DFT results

crystal; symmetry; theory; result
Na3EuTi2Nb2O12; P1; DFT (r2SCAN); "width of the fully spin-polarized energy window below the VBM 0.16 eV; spin splitting between the conduction band edges 2.16 eV"
Zr3CoSn2; Pnma; DFT (r2SCAN); "nearest-neighbour bond length d(Co–Sn) 2.61 angstrom; nearest-neighbour bond length d(Zr–Co) 2.71 angstrom"
MnTiO4; P21/c; r²SCAN+U; "C11 377 GPa; C12 196 GPa; C13 137 GPa; C22 307 GPa; C23 176 GPa; C33 442 GPa"
MgNi2P; Cmcm; DFT (r2SCAN); E_f -0.54 eV atom⁻¹
Ca2ZnAsP; Cmc21; DFT (r2SCAN); "mean Bader basin volume V_Bader of Ca 14.4 Å³; mean Bader basin volume V_Bader of Zn 15.7 Å³; mean Bader basin volume V_Bader of As 34.6 Å³; mean Bader basin volume V_Bader of P 35.3 Å³"
PbOsBr6; C2/c; r²SCAN+rVV10; average electron effective mass 7.60 mₑ
Ag13Zn3; Amm2; DFT (r2SCAN); "mean Bader basin volume V_Bader of Ag 17.3 Å³; mean Bader basin volume V_Bader of Zn 13.9 Å³"
ZrMn2Si2; I4/mmm; DFT (r2SCAN); "real part ε_1 of the complex permittivity for 633 nm light 2.2; imaginary part of the dielectric function at 633 nm 21"
NaCdVCl6; P-31c; hybrid DFT (HSE06); maximum magnitude of the atomic-sphere moment μ(V) 1.76 μ_B
MgAg6Al2; P42/mnm; DFT (r2SCAN); "mean Bader basin volume V_Bader of Mg 5.7 Å³; mean Bader basin volume V_Bader of Ag 20.1 Å³; mean Bader basin volume V_Bader of Al 12.6 Å³"
TaW; C2/m; DFT (r2SCAN); "interband imaginary permittivity ε″ at 3 eV 18; interband imaginary permittivity ε″ at 5 eV 17"
Ra2SiSe2S2; P21/m; r²SCAN+rVV10; "mean Bader basin volume V_Bader of Ra 31.0 Å³; mean Bader basin volume V_Bader of Si 6.8 Å³; mean Bader basin volume V_Bader of Se 39.4 Å³; mean Bader basin volume V_Bader of S 31.7 Å³"